Computed values

Sn-alloyed polar Pca2₁ HfO₂ with Sn on 6.25% of cation sites, (111) film, biaxial strain ε = -2%, one quasi-random cation arrangement in a Hf₃₀Sn₂O₆₄ cell by r²SCAN+rVV10 -> mean bond length of Sn 2.108 Å